lanthanum ruthenium boride LaRu4B4 [P42/n], Ce_La center, 1 in 4 by optB88-vdW (remark: doubtful: it includes the strain energy of another functional's geometry) -> substitution energy E_sub -0.08 eV
Ta2NbWS8 [P3m1], Cl substituting for S (site 4 of 8), 1 in 32 by GAM (remark: doubtful: it includes the strain energy of another functional's geometry) -> substitution energy E_sub -0.86 eV
InCuBrI3 [P1], Cd_In center, 1 in 5 by PBEsol -> substitution energy E_sub 0.58 eV
Ti-Ir compound Ti5Ir3 [P4/mmm], Mo_Ti center (site 3 of 3), 1 in 20 by r²SCAN -> substitution energy E_sub 1.20 eV
InGa3AsSb3 [Pm], Ge substituting for Sb (site 2 of 3), 1 in 12 by SevenNet-0 (machine-learned potential) -> substitution energy E_sub 0.31 eV
CoRb5TeO2 [P4/mmm], Ba_Rb center (10-fold site), 1 in 20 by TM (remark: doubtful: it includes the strain energy of another functional's geometry) -> substitution energy E_sub -0.41 eV
Fe-Ga compound Fe5Ga [C2/m], Zn_Ga center, 1 in 4 by r2SCAN+rVV10 (remark: doubtful: it includes the strain energy of another functional's geometry) -> substitution energy E_sub 0.44 eV
CdSiP2 [I-42d], Mn substituting for Cd, 1 in 10 by PBEsol -> substitution energy E_sub 0.55 eV
lanthanum platinum germanide LaPtGe2 [P21/m], Ga_Ge center (3-fold site), 1 in 16 by PET-MAD-S 1.6 (machine-learned potential) -> substitution energy E_sub 0.05 eV
lanthanum cobalt telluride La5Co2Te [Fmmm], Ni_Co center, 1 in 8 by PBEsol (remark: doubtful: the cells may differ in a second way, such as a distortion that only some of them made, so their differences needn't come from the stated change) -> substitution energy E_sub -0.48 eV
ordered PbSe0.5Te0.5 [Pmmn], I_Te center, 1 in 8 by HSE06 (remark: doubtful: it includes the strain energy of another functional's geometry) -> substitution energy E_sub 0.23 eV
Zn5Hg2S6Te [R3m], Br_S center (site 2 of 6), 1 in 18 by SevenNet-0 (machine-learned potential) -> substitution energy E_sub -0.39 eV
tungsten manganese silicide WMn2Si [Fm-3m], Nb_W center, 1 in 8 by r²SCAN -> substitution energy E_sub -0.37 eV
Zr2Fe2In [P4/mbm], Ti substituting for Zr, 1 in 12 by r2SCAN+rVV10 (remark: doubtful) -> substitution energy E_sub 0.32 eV
silver aluminum telluride Ag2AlTe3 [Cc], Cl_Te center (site 3 of 3), 1 in 18 by r²SCAN -> substitution energy E_sub -1.47 eV
ordered BeHg0.5Zn0.5Te2 [P3m1], Sb_Te center (next to 1 Be and 3 Zn), 1 in 16 by r²SCAN -> substitution energy E_sub 1.31 eV
InZnGeAs3 [Cm], Bi_Zn center, 1 in 6 by MACE-MPA-0 (machine-learned potential) -> substitution energy E_sub 1.46 eV
MgCd3Zn2Se6 [Cm], S substituting for Se (site 4 of 6), 1 in 18 by r²SCAN -> substitution energy E_sub -0.24 eV
akimotoite (MgSiO3) [R-3], C_O center, 1 in 42 by r²SCAN (remark: doubtful: the cell isn't fully relaxed) -> substitution energy E_sub 9.31 eV
ScAsTe [P4/nmm], Si substituting for As, 1 in 8 by LDA (remark: doubtful) -> substitution energy E_sub 0.59 eV
RhSi3As2 [P1], Ni_Rh center (site 1 of 2), 1 in 6 by PET-OMat-S (machine-learned potential) -> substitution energy E_sub 1.05 eV
ordered In0.5Ga0.5As0.5Sb0.5 [P2221], Te_Sb center, 1 in 8 by LDA (remark: doubtful: it includes the strain energy of another functional's geometry) -> substitution energy E_sub -0.01 eV
magnesium cadmium mercury sulfide MgCd3Hg2S6 [Cm], Al_Hg center (site 1 of 2), 1 in 6 by MACE-MPA-0 (machine-learned potential) -> substitution energy E_sub -2.01 eV
chromium platinum palladium phosphide CrPt4PdP [P4/mmm], Ga_Pt center, 1 in 16 by SevenNet-0 (machine-learned potential) -> substitution energy E_sub -0.51 eV
scandium indium selenide ScInSe2 [R3m], As_Se center (site 1 of 2), 1 in 26 by PBEsol -> substitution energy E_sub 1.44 eV
Mg-Ir-Pd compound Mg5IrPd4 [P4/mmm], Cu_Ir center, 1 in 4 by HSE06 -> substitution energy E_sub 0.45 eV
La-Pd-Zn compound La4PdZn [P4/mcc], In_Pd center, 1 in 4 by r²SCAN -> substitution energy E_sub 0.94 eV
Ti-Ta-Ru compound Ti4TaRu [C2/m], Hf_Ti center (next to 1 Ru), 1 in 24 by MS-PBEl (remark: doubtful: it includes the strain energy of another functional's geometry) -> substitution energy E_sub 0.33 eV
strontium tin fluoride SrSnF6 [R-3], Al_Sn center, 1 in 4 by MACE-MPA-0 (machine-learned potential) -> substitution energy E_sub -1.92 eV
post-perovskite MgGeO3 [Cmcm], Pb substituting for Ge, 1 in 6 by HSE06 -> substitution energy E_sub 3.84 eV
BaH5O3Br [P4/nmm], Te_Br center, 1 in 4 by HSE06+D3(BJ) (remark: doubtful: it includes the strain energy of another functional's geometry) -> substitution energy E_sub 3.59 eV
Pt-Pd-Ni compound PtPd4Ni4 [I4/mmm], Au_Ni center, 1 in 12 by r2SCAN+rVV10 -> substitution energy E_sub 0.05 eV